{"formula": "orthorhombic LaMnSi₂", "sg": "No. 63", "xc": "DFT (r2SCAN)", "E_form [eV atom⁻¹]": -0.66}
{"formula": "cubic TaC(100) on top of tetragonal Ca₂ZnN₂(001)", "xc": "r²SCAN+rVV10 with HSE06 band edges", "remark": "this method failed a lab check: a barrier's change between two metals on one substrate", "electron Schottky barrier [eV]": 0.642, "hole Schottky barrier [eV]": 0.957}
{"formula": "Im-3m K(110) on Pnna GeAsSe(001), fit 2", "xc": "r²SCAN+rVV10", "smallest cross-interface atomic separation [Å]": 3.15, "dipole potential step across the interface [eV]": -1.87}
{"formula": "tetragonal Sr₂Nb₅O₉(001) on top of orthorhombic PbZrO₃(001)", "xc": "r²SCAN+rVV10 with HSE06 band edges", "remark": "this method failed a lab check: a barrier's change between two metals on one substrate", "electron Schottky barrier [eV]": -0.164, "hole Schottky barrier [eV]": 3.70}